DFT results

Compound	Symmetry	Case	measured	Method	Result
ordered Ga0.5Al1.5O3	R3	ion: Cu, by: interstitial, directions: 1	-	HSE06 (on a learned potential's structures, which DFT didn't relax again where its forces were small, with any size correction from that potential's own relaxations, and in HSE06's lattice)	migration barrier for interstitial Cu along the easiest path, by HSE06 1.29 eV
Cu3AsS4	Pmn2_1	-	band gap 1.3 eV (enargite)	DFT-HSE06	computed band gap 1.3 eV
FrPaS3	Pm-3m	-	-	DFT-r2SCAN	electronic permittivity by r2SCAN 7.50
Ca2Zr4Ru3O2	I4/mmm	-	-	DFT-r2SCAN	bulk modulus 149 GPa
TmNi2P2	I4/mmm	-	-	DFT-r2SCAN	density 8.54 g/cm³; states at Fermi level 0.28 per eV per atom
CaY3ZnInSe8	Pmn21	-	-	r2SCAN+rVV10	computed band gap 2.2 eV
Ba20O19(O2)	I4/m	-	-	DFT-HSE06	computed least direct gap 3.44 eV
GaAl2Sb3	Imm2	-	-	r2SCAN+rVV10	volume 29 Å³/atom